Calculated properties

Antisite disorder in RhSi [Pnma] (long-range order parameter 0.90, where 1 is ordered and 0 random, atoms at rest, averaged over directions) was studied in PBEsol + Kubo-Greenwood (remark: not checked against measurements; the host has few or slow carriers, so it may be off severalfold; a cell changed shape, which a film might not allow), where its residual resistivity equals 240 μΩ cm.
Randomly placed Rh atoms on Si sites in Rh2Si [Pnma] (6.2 per 100 lattice sites, or 19% of the Si sites, atoms at rest, averaged over directions) was studied in LDA + Kubo-Greenwood on PBEsol geometries (remark: not checked against measurements; may be somewhat high, as the method gives the perfect crystal a resistivity too; the perfect host distorts too), where its residual resistivity equals 106 μΩ cm and its residual resistivity per defect concentration equals 17 μΩ cm per % of sites.
Within r2SCAN + Kubo-Greenwood on PBEsol geometries, randomly placed P atoms on Al sites in Al [Fm-3m] (5.8 per 100 lattice sites, atoms at rest, averaged over directions) (remark: not checked against measurements) is found to have a residual resistivity of 13.3 μΩ cm and a residual resistivity per defect concentration of 2.3 μΩ cm per % of sites.
Within r2SCAN + Kubo-Greenwood on PBEsol geometries, antisite disorder in IrAl [Pm-3m] (long-range order parameter 0.00, where 1 is ordered and 0 random, atoms at rest, averaged over directions) (remark: not checked against measurements; the lattice partly rebuilt itself on relaxing; a cell changed shape, which a film might not allow) is found to have a residual resistivity of 237 μΩ cm.